Q: What does r2SCAN+U+rVV10 give for MnCrBr₆ (manganese chromium bromide) in C2/m?
A: The abs(CQ) for Cr is 1.16 MHz and the highest zero-field quadrupole resonance frequency of the Cr nuclei is 0.637 MHz.

Task: estimate the r²SCAN result for GaRhO3 in R-3.
Answer: zz component of the Ga electric-field-gradient tensor in its principal axis system 3.79 ×10²¹ V/m², EFG asymmetry parameter η at the Ga site 0.00, abs(CQ) for Ga 15.7 MHz, highest zero-field quadrupole resonance frequency of the Ga nuclei 7.84 MHz, zz component of the Rh electric-field-gradient tensor in its principal axis system 1.84 ×10²¹ V/m² and EFG asymmetry parameter η at the Rh site 0.00

Q: What does r2SCAN+U give for Cr₈O₂₁ (chromium oxide) in P-1?
A: The bulk modulus K is 30 GPa.

Q: What does r²SCAN give for TmFe₂Ge₂ (thulium iron germanide) in I4/mmm?
A: The imaginary part of the interband dielectric function at 0.5 eV is 28, the imaginary part of the interband dielectric function at 0.75 eV is 27, the imaginary part of the interband dielectric function at 1 eV is 28, the imaginary part of the interband dielectric function at 1.25 eV is 25, the imaginary part of the interband dielectric function at 1.5 eV is 24 and the imaginary part of the interband dielectric function at 2 eV is 16.

Q: What does HSE give for BaGa2Se4 in Cccm?
A: The computed Eg (direct) is 2.92 eV, the computed electronic band gap Eg with SOC included is 2.66 eV and the computed minimum vertical band gap in the presence of SOC is 2.90 eV.

Q: What does r2SCAN+rVV10 shifted to the HSE06 gap give for CrPSe₃S in C2/m?
A: The computed absorption onset relative to the band gap is 0.52 eV, the direct absorption onset at α = 10 μm⁻¹ is 2.37 eV, the α at 589 nm (direct transitions only) is 4.5 per μm and the ideal solar cell efficiency for a 0.5 μm thick absorber with direct absorption only is 20.6 %.

Task: estimate the r²SCAN result for the Y-Rh-Zn compound YRhZn in P-62m.
Answer: zz component of the Y electric-field-gradient tensor in its principal axis system -2.32 ×10²¹ V/m², EFG asymmetry parameter η at the Y site 0.42, zz component of the Zn electric-field-gradient tensor in its principal axis system -1.87 ×10²¹ V/m², EFG asymmetry parameter η at the Zn site 0.80, abs(CQ) for Zn 5.51 MHz and highest zero-field quadrupole resonance frequency of the Zn nuclei 1.51 MHz

Task: estimate the r²SCAN result for the La-Sc-Pt-Cu compound LaScPt₂Cu in I-4m2.
Answer: real relative permittivity (n² − k²) at 633 nm 2.0 and imaginary relative permittivity (2nk) at 633 nm 13